DFT results

| Compound | Space group | Case | Functional | Remark | Sharvin conductance at a Fermi-level offset of -0.2 eV [G₀] | Sharvin conductance at a Fermi-level offset of -0.1 eV [G₀] | Sharvin conductance at a Fermi-level offset of +0.1 eV [G₀] | Sharvin conductance at a Fermi-level offset of +0.2 eV [G₀] |
|---|---|---|---|---|---|---|---|---|
| AuAl2 | Fm-3m | free-standing 0.47 nm diameter [110] nanowire, 4 atoms per repeat, as Al3Au, 300 K, current along the wire | PBEsol on rescaled r2SCAN geometries | not checked against measurements; partly reconstructed from the ideal cut | 3.51 | 3.21 | 2.95 | 2.33 |
| NbP | I41md | free-standing 1.58 nm diameter [110] nanowire, 58 atoms per repeat, as Nb29P29, 300 K, current along the wire | RPBE on rescaled r2SCAN geometries | not checked against measurements; partly reconstructed from the ideal cut; functionals differ widely on its moments | 4.78 | 5.30 | 4.36 | 4.33 |